Calculated properties

## Sr$_{2}$PdO$_{3}$ [No. 51], spin polarization neglected
r2SCAN results
volumetric mass density: 6.05 g/cc
cohesive energy: 4.99 eV/atom
experiment: Sr2PdO3 (Immm): density 6.06 g/cm³ (X-ray density, X-ray powder diffraction)

## CsKHgGeTe4 [C2/c]
r2SCAN+rVV10 results
volumetric mass density: 5.12 g/cc
E$_{hull}$ (compound itself excluded from the hull): 14 meV atom⁻¹
cohesive energy: 2.70 eV/atom